Calculations on the band of the free N-H stretch of hydrogen-bonded NH2 bonded to Hf and Si (one mode per cell) at the reacting site after the step N-HfCl3* + NH3 → N-HfCl2(NH2)* + HCl (earlier: HfCl4 binds at N-H and loses Cl as HCl) on β-Si₃N₄(0001) with surface densities of 6.0 nm⁻² for NH₂ and 6.0 nm⁻² for NH (1.5 nm² per periodic cell) with r2SCAN+rVV10 (remark: not checked against measurements; the product may have lower forms) yield an infrared intensity (per cell, field normal to the surface) of 12 km/mol.

Calculations on the band of the antisymmetric C-H stretch of CH3 bonded to N (the highest in wavenumber of 3 such; one mode per cell) at the reacting site after the step O-H* + O-Hf(C5H5)(NMe2)2* → (O)2Hf(C5H5)(NMe2)* + HNMe2 (earlier: HfCp(NMe2)3 binds at O-H and loses NMe2 as HNMe2) on amorphous SiO₂ with 4.1 OH/nm² (1.5 nm² per periodic cell) with r2SCAN+rVV10 (remark: not checked against measurements; one small patch, and a learned potential made the glass; the product may have lower forms) yield an infrared intensity (per cell, field normal to the surface) of 0.3 km/mol.

With r2SCAN+rVV10, we obtain for the band of the wag of BH2 bonded to two Ge (one mode per cell) at the reacting site after the step B2H6(g) → BH3* + BH3(g) (at the two atoms of one dimer (bare Ge and bare Ge)) on otherwise H-covered Si(001)-2×1, with its top layer of Ge (2.4 nm² per periodic cell) (remark: not checked against measurements; this method's intensities are noisy on Si and Ge, and weak ones by twofold or more; the product may have lower forms) an infrared intensity (per cell, field normal to the surface) of 1.9 km/mol.

With rev-vdW-DF2, we obtain for the band of the symmetric C-H stretch of CH3 bonded to N (2 modes per cell) at the reacting site after the step O-H* + SiMe2(NMe2)2 → O-SiMe2(NMe2)* + HNMe2 on hydroxylated α-Al₂O₃(0001) with a bridging OH density of 15.3 nm⁻² (1.4 nm² per periodic cell) (remark: not checked against measurements; the product may have lower forms) an infrared intensity (per cell, field normal to the surface) of 180 km/mol.

With rev-vdW-DF2, we obtain for the band of the twist of CH2 bonded to C and N (mixed with the wag of CH2 bonded to C and N; the higher in wavenumber of 2 such; one mode per cell) at the reacting site after the step O-H* + Hf(NEtMe)4 → O-Hf(NEtMe)3* + HNEtMe on OH/H-terminated Ge(100)-(2×1) (one of each per dimer, all OH on the same side of the dimer row) (1.3 nm² per periodic cell) (remark: not checked against measurements; the product may have lower forms) an infrared intensity (per cell, field normal to the surface) of 7.2 km/mol.